Simulation summary

C on Si's site with added F near the interface of nitrided SiO2 on the polar faces of 4H-SiC, 0.7 Å into the 4H-SiC from interface 1, the Si face, (0001), of 4H-SiC against nitrided SiO2 / HISS (remark: one site in one model; a metastable level in HSE06; the same calculation in HSE06 missed its lab check) / defect level (+3/+2) above E$_V$ of 4H-SiC: 1.74 eV / defect level (+1/0) above E$_V$ of 4H-SiC: 2.04 eV / defect level (0/-1) above E$_V$ of 4H-SiC: 1.99 eV